Computed values

With binary-encounter-Bethe (BEB) theory on G0W0 levels//ωB97X-D3(BJ), we obtain for gaseous LaCl (name: lanthanum monochloride) (remark: not checked against measurements; a ground state's spin is unsure; spin-contaminated) a total ionisation cross section σ_ion for 8 eV electrons of 2.01 Å², a total ionisation cross section σ_ion for 10 eV electrons of 3.45 Å², a total ionisation cross section σ_ion for 12 eV electrons of 4.68 Å², a total ionisation cross section σ_ion for 15 eV electrons of 6.70 Å², a total ionisation cross section σ_ion for 20 eV electrons of 8.86 Å² and a total ionisation cross section σ_ion for 30 eV electrons of 10.9 Å². Calculations on gaseous Hf(NCO)3 (name: tris(isocyanato)hafnium) with binary-encounter-Bethe (BEB) theory on G0W0 levels//ωB97X-D3(BJ) (remark: not checked against measurements) yield a total ionisation cross section σ_ion for 8 eV electrons of 0.0397 Å², a total ionisation cross section σ_ion for 10 eV electrons of 0.328 Å², a total ionisation cross section σ_ion for 12 eV electrons of 0.733 Å², a total ionisation cross section σ_ion for 15 eV electrons of 2.30 Å², a total ionisation cross section σ_ion for 20 eV electrons of 5.61 Å² and a total ionisation cross section σ_ion for 30 eV electrons of 11.0 Å². With binary-encounter-Bethe (BEB) theory on G0W0 levels//ωB97X-D3(BJ), we obtain for gaseous Ga(allyl)Me (name: (allyl)(methyl)gallium) (remark: not checked against measurements) a total ionisation cross section σ_ion for 8 eV electrons of 0.165 Å², a total ionisation cross section σ_ion for 10 eV electrons of 0.715 Å², a total ionisation cross section σ_ion for 12 eV electrons of 1.49 Å², a total ionisation cross section σ_ion for 15 eV electrons of 3.16 Å², a total ionisation cross section σ_ion for 20 eV electrons of 6.55 Å² and a total ionisation cross section σ_ion for 30 eV electrons of 11.2 Å². Calculations on gaseous YH(tBu)2 (name: bis(tert-butyl)hydridoyttrium) with binary-encounter-Bethe (BEB) theory on Hartree-Fock orbitals with an ωB97M-V threshold (remark: not checked against measurements) yield a total ionisation cross section σ_ion for 8 eV electrons of 0.184 Å², a total ionisation cross section σ_ion for 10 eV electrons of 1.21 Å², a total ionisation cross section σ_ion for 12 eV electrons of 2.55 Å², a total ionisation cross section σ_ion for 15 eV electrons of 5.04 Å², a total ionisation cross section σ_ion for 20 eV electrons of 10.9 Å² and a total ionisation cross section σ_ion for 30 eV electrons of 19.1 Å². Calculations on gaseous Rh(SiH3)(CO) (name: carbonyl(silyl)rhodium) with binary-encounter-Bethe (BEB) theory on G0W0 levels//ωB97X-D3(BJ) (remark: not checked against measurements) yield a total ionisation cross section σ_ion for 8 eV electrons of 0.00193 Å², a total ionisation cross section σ_ion for 10 eV electrons of 0.558 Å², a total ionisation cross section σ_ion for 12 eV electrons of 1.60 Å², a total ionisation cross section σ_ion for 15 eV electrons of 3.61 Å², a total ionisation cross section σ_ion for 20 eV electrons of 6.88 Å² and a total ionisation cross section σ_ion for 30 eV electrons of 11.2 Å². Calculations on gaseous Ta(NEtMe)2 (name: bis(ethylmethylamido)tantalum) with binary-encounter-Bethe (BEB) theory on G0W0 levels//ωB97X-D3(BJ) (remark: not checked against measurements) yield a total ionisation cross section σ_ion for 8 eV electrons of 1.75 Å², a total ionisation cross section σ_ion for 10 eV electrons of 3.54 Å², a total ionisation cross section σ_ion for 12 eV electrons of 5.33 Å², a total ionisation cross section σ_ion for 15 eV electrons of 8.62 Å², a total ionisation cross section σ_ion for 20 eV electrons of 15.1 Å² and a total ionisation cross section σ_ion for 30 eV electrons of 23.8 Å². Calculations on gaseous Co(EtCp) (name: (ethylcyclopentadienyl)cobalt) with binary-encounter-Bethe (BEB) theory on G0W0 levels//ωB97X-D3(BJ) (remark: not checked against measurements) yield a total ionisation cross section σ_ion for 8 eV electrons of 0.299 Å², a total ionisation cross section σ_ion for 10 eV electrons of 1.23 Å², a total ionisation cross section σ_ion for 12 eV electrons of 2.27 Å², a total ionisation cross section σ_ion for 15 eV electrons of 4.78 Å², a total ionisation cross section σ_ion for 20 eV electrons of 9.46 Å² and a total ionisation cross section σ_ion for 30 eV electrons of 16.3 Å². With binary-encounter-Bethe (BEB) theory on G0W0 levels//ωB97X-D3(BJ), we obtain for gaseous Sn(tBu)(NMe2) (name: (tert-butyl)(dimethylamido)tin) (remark: not checked against measurements) a total ionisation cross section σ_ion for 8 eV electrons of 0.106 Å², a total ionisation cross section σ_ion for 10 eV electrons of 1.05 Å², a total ionisation cross section σ_ion for 12 eV electrons of 2.30 Å², a total ionisation cross section σ_ion for 15 eV electrons of 5.05 Å², a total ionisation cross section σ_ion for 20 eV electrons of 10.9 Å² and a total ionisation cross section σ_ion for 30 eV electrons of 18.9 Å². Calculations on gaseous Zn(NEtMe) (name: (ethylmethylamido)zinc) with binary-encounter-Bethe (BEB) theory on Hartree-Fock orbitals with an ωB97M-V threshold (remark: not checked against measurements) yield a total ionisation cross section σ_ion for 8 eV electrons of 0.132 Å², a total ionisation cross section σ_ion for 10 eV electrons of 0.897 Å², a total ionisation cross section σ_ion for 12 eV electrons of 1.60 Å² and a total ionisation cross section σ_ion for 15 eV electrons of 2.91 Å². With binary-encounter-Bethe (BEB) theory on Hartree-Fock orbitals with an ωB97M-V threshold, we obtain for gaseous Co(CO)(NO)(PMe3) (name: carbonyl(nitrosyl)(trimethylphosphine)cobalt) (remark: not checked against measurements; its ionization threshold is unsure; spin-contaminated) a total ionisation cross section σ_ion for 8 eV electrons of 0.194 Å², a total ionisation cross section σ_ion for 10 eV electrons of 0.537 Å², a total ionisation cross section σ_ion for 12 eV electrons of 1.06 Å², a total ionisation cross section σ_ion for 15 eV electrons of 2.15 Å², a total ionisation cross section σ_ion for 20 eV electrons of 5.40 Å² and a total ionisation cross section σ_ion for 30 eV electrons of 11.4 Å². Calculations on gaseous MoCp(allyl) (name: (allyl)(cyclopentadienyl)molybdenum) with binary-encounter-Bethe (BEB) theory on G0W0 levels//ωB97X-D3(BJ) (remark: not checked against measurements; a ground state's spin is unsure) yield a total ionisation cross section σ_ion for 8 eV electrons of 0.617 Å², a total ionisation cross section σ_ion for 10 eV electrons of 2.10 Å², a total ionisation cross section σ_ion for 12 eV electrons of 4.14 Å², a total ionisation cross section σ_ion for 15 eV electrons of 7.61 Å², a total ionisation cross section σ_ion for 20 eV electrons of 13.5 Å² and a total ionisation cross section σ_ion for 30 eV electrons of 21.6 Å². Calculations on gaseous RuF (name: ruthenium monofluoride) with binary-encounter-Bethe (BEB) theory on G0W0 levels//ωB97X-D3(BJ) (remark: not checked against measurements) yield a total ionisation cross section σ_ion for 8 eV electrons of 0.00763 Å², a total ionisation cross section σ_ion for 10 eV electrons of 0.405 Å², a total ionisation cross section σ_ion for 12 eV electrons of 1.12 Å², a total ionisation cross section σ_ion for 15 eV electrons of 2.35 Å², a total ionisation cross section σ_ion for 20 eV electrons of 4.13 Å² and a total ionisation cross section σ_ion for 30 eV electrons of 6.27 Å². Calculations on gaseous Ru(acac)(CO) (name: (acetylacetonato)(carbonyl)ruthenium) with binary-encounter-Bethe (BEB) theory on G0W0 levels//ωB97X-D3(BJ) (remark: not checked against measurements) yield a total ionisation cross section σ_ion for 8 eV electrons of 0.0369 Å², a total ionisation cross section σ_ion for 10 eV electrons of 1.02 Å², a total ionisation cross section σ_ion for 12 eV electrons of 2.38 Å², a total ionisation cross section σ_ion for 15 eV electrons of 4.77 Å², a total ionisation cross section σ_ion for 20 eV electrons of 10.1 Å² and a total ionisation cross section σ_ion for 30 eV electrons of 17.8 Å². With binary-encounter-Bethe (BEB) theory on Hartree-Fock orbitals with an ωB97M-V threshold, we obtain for gaseous Ru(CO)4(py) (name: tetracarbonyl(pyridine)ruthenium) (remark: not checked against measurements) a total ionisation cross section σ_ion for 8 eV electrons of 0.129 Å², a total ionisation cross section σ_ion for 10 eV electrons of 0.761 Å², a total ionisation cross section σ_ion for 12 eV electrons of 1.77 Å², a total ionisation cross section σ_ion for 15 eV electrons of 3.67 Å², a total ionisation cross section σ_ion for 20 eV electrons of 7.85 Å² and a total ionisation cross section σ_ion for 30 eV electrons of 16.1 Å². Calculations on gaseous RuI (name: ruthenium monoiodide) with binary-encounter-Bethe (BEB) theory on Hartree-Fock orbitals with an ωB97M-V threshold (remark: not checked against measurements; Hartree-Fock's electronic state differs from DFT's, so it's rougher) yield a total ionisation cross section σ_ion for 8 eV electrons of 0.000395 Å² and a total ionisation cross section σ_ion for 10 eV electrons of 1.00 Å².